Calculated properties

Formula  Case  Method  Remark  Thermochemical threshold at 0 K [eV]
the gas-phase dissociative ionization e⁻ + Si(GeH3)(NMe2)3 → Si(NMe2)3 + GeH3⁺ + 2 e⁻  -  r2SCAN-D4//ωB97X-D3(BJ)  not checked against measurements  11.12
electron-impact ion-pair formation from the gas-phase WCl5–tetrahydrofuran adduct, giving WCl5⁻ and the THF radical cation with the electron scattered  thf: tetrahydrofuran  r2SCAN-D4//ωB97X-D3(BJ)  not checked against measurements  6.85
gas-phase dissociative electron attachment e⁻ + SbH2(OtBu) → SbH(OtBu)⁻ + H  -  r2SCAN-D4//ωB97X-D3(BJ)  not checked against measurements  1.44
gas-phase dissociative electron attachment e⁻ + VH(vinyl)3 → V(vinyl)3⁻ (rearranged) + H  -  r2SCAN-D4//ωB97X-D3(BJ)  not checked against measurements  1.05